Calculated properties

| compound | space group | case | theory | remark | result |
|---|---|---|---|---|---|
| amorphous ternary oxide containing gallium and zinc in a mole ratio of 2 to 1 | - | O atom (neighbours Ga at 1.84 Å (which has 4 O), Ga at 1.85 Å (5 O), Zn at 2.09 Å (4 O)), pristine, quenched model 4, 1 eV broadening, energies calibrated against the measured ZnO peak | r2SCAN with half a core hole | not checked against measurements; a learned potential made the glass | X-ray absorption cross-section σ at O K-edge peak 1 of 3 1.19 Mb; oxygen K-edge photoabsorption cross section at peak 2 of 3 0.99 Mb; O K-edge XAS peak height (absolute cross section, 3rd of 3 peaks) 0.53 Mb |
| F + Hf(CH<sub>3</sub>O)<sub>4</sub> → HF + Hf(CH<sub>3</sub>O)<sub>3</sub>(HCHO) (abstraction, gas phase) | - | - | transition-state theory with Eckart tunneling on r2SCAN-D4//ωB97X-D3(BJ) | not checked against measurements; in ωB97M-V at 300 °C it's limited by collisions, so only an upper bound; overstated, as the saddle lies below the reactants | base-10 logarithm of the limiting high-pressure rate constant k<sub>∞</sub> in cm³ molecule⁻¹ s⁻¹ at 100 °C -9.3; base-10 logarithm of the limiting high-pressure rate constant k<sub>∞</sub> in cm³ molecule⁻¹ s⁻¹ at 200 °C -9.2; base-10 logarithm of the limiting high-pressure rate constant k<sub>∞</sub> in cm³ molecule⁻¹ s⁻¹ at 300 °C -9.2; base-10 logarithm of the limiting high-pressure rate constant k<sub>∞</sub> in cm³ molecule⁻¹ s⁻¹ at 400 °C -9.2 |
| Si-H bond scission in Si(OSiH<sub>3</sub>)<sub>2</sub>(SiH<sub>3</sub>)-H by water, helped by H<sub>3</sub>PO<sub>4</sub>, in aqueous solution (cluster model of native silicon oxide) | - | 3 additional explicit water molecules, 1 M etchant, associative mechanism | ωB97M-V/SMD//B3LYP-D4 | this method missed its lab check | Gibbs free energy barrier at 25 °C (largest rise from the reactants or any preceding minimum) 103.0 kJ mol⁻¹; log10 of the reaction rate per bond in 1/s from the Eyring equation at 25 °C with 1 M etchant -5.3; log k<sub>2</sub> (Eyring, per bond, k<sub>2</sub> in M⁻¹ s⁻¹, 25 °C, infinite dilution) -5.3 |
| low-cristobalite SiO<sub>2</sub>(101) (single-silanol coverage: 4.9 nm⁻²) | - | band of the O-H stretch of OH bonded to Si (one mode per cell) at the reacting site after the step O-SiMe3* + SiH2Cl2 → O-SiH2Cl* + SiMe3Cl (earlier: SiMe3(NMe2) binds at O-H and loses NMe2 as HNMe2), 1.6 nm² surface cell | DFT-PBEsol | not checked against measurements; the product may have lower forms | per-cell infrared absorption intensity for light polarized normal to the surface 27 km/mol |
| Si2N2O | Cmc21 | C on N's site next to C on N's site, in its lowest form at each charge | DFT-HSE06 | the supercell may bias an open shell's anisotropy; not checked against measurements | minimum principal component of the elastic dipole tensor, charge state -1, Fermi level at the valence band maximum (positive for expansion) 7.5 eV; intermediate principal value of the elastic dipole tensor (positive = expansive) for charge state -1, Fermi level at the VBM 10.2 eV; largest principal value of the elastic dipole tensor in charge state -1 with the Fermi level at the VBM (positive for lattice expansion) 14.8 eV |
| ZrC | Fm-3m | silicon diffusion by exchange with a vacancy, substitutional on the C site, paired with V_C | optB86b-vdW on r2SCAN geometries | not checked against measurements; activation energies built on it missed their lab check | activation energy for migration in three dimensions 2.67 eV; maximum saddle-point energy of the dopant-moving jumps, with the lowest dopant–vacancy pair as zero 2.67 eV |
| polar orthorhombic (Pca21) ZrO2 with Sn on 6.25% of the cation sites | - | (111) film at -2% biaxial strain, one quasi-random Zr30Sn2O64 cell, uniform polarization reversal with the polar and spacer layers swapping roles | DFT (LDA) | the same calculation in r2SCAN+rVV10 missed its lab check; real films switch at far lower fields | ideal coercive field from the steepest point of the switching energy profile, forward 8.8 MV/cm; E<sub>c</sub>,int from the path's maximum slope, backward direction 8.7 MV/cm |
| zircon-type HfSiO<sub>4</sub> | - | manganese incorporated on the hafnium sublattice, charge 0, spin 3/2, about C2v symmetry, nucleus: Si with 4 O at 1.63 to 1.64 Å, 3.68 Å from the atom with the most spin, mean of 2 alike | DFT-HSE06 | - | spin density integrated over the atom's Voronoi cell 0.003 electrons; site-projected net spin of s character (PAW sphere) 0.001 electrons; integrated p spin density inside the atomic PAW sphere 0.001 electrons |
| (2×1)-reconstructed Ge(100) with SH/H-capped dimers (one of each per dimer), every SH on the same side of the row | - | etch step (*Ge)2(*GeH)Ge(SH) + HBr(g) → (*Ge)2GeBr(SH) + *GeH2 (HBr breaking the Ge-Ge dimer bond), site Ge coordinated initially by S (2.26 Å) plus Ge (2.45, 2.46, 2.50 Å), 1.28 nm² surface cell | transition-state theory on RPBE//r2SCAN+rVV10 | r2SCAN+rVV10 missed its lab check on barriers; a lower path may exist | base-10 logarithm of the forward rate per unoccupied site in s⁻¹, from the gas at 1 Torr, 25 °C -21.3; base-10 logarithm of the forward rate per unoccupied site in s⁻¹, from the gas at 1 Torr, 250 °C -11.0; base-10 logarithm of the forward rate per unoccupied site in s⁻¹, from the gas at 1 Torr, 600 °C -5.3 |
| InP(001)-2×2:H | - | reaction In(CH3)3(g) + H* → In(CH3)2* + CH4(g) (exchange with a surface group; the molecule's C atom bonds to the surface group's H atom, and the rest of the molecule stays on the surface) at a surface P atom, 1 H/dimer, cell area 1.39 nm² | ωB97M-V//r2SCAN+rVV10 | not checked against measurements | reaction energy from separated reactants to separated products, best site found -1.59 eV; reaction energy excluding product desorption (separated reactants to adsorbed products) -1.83 eV; energy required to desorb the gaseous product 0.27 eV |
| gas-phase dissociative ionization e⁻ + Ru(MeCp)H → Ru(MeCp) + H⁺ + 2 e⁻ | - | - | CCSD(T)//ωB97X-D3(BJ) | not checked against measurements; some of this molecule's thresholds have a large triples correction | thermochemical onset at 0 K 16.93 eV |
| monoclinic HfO<sub>2</sub> | - | fluorine incorporated on the oxygen sublattice complexed with strontium incorporated on the hafnium sublattice, lowest-energy structure taken separately for each charge | DFT-r2SCAN | not checked against measurements | minimum principal component of the elastic dipole tensor, charge state -1, Fermi level at the valence band maximum (positive for expansion) 12.3 eV; intermediate principal value of the elastic dipole tensor (positive = expansive) for charge state -1, Fermi level at the VBM 16.2 eV; largest principal value of the elastic dipole tensor in charge state -1 with the Fermi level at the VBM (positive for lattice expansion) 24.0 eV |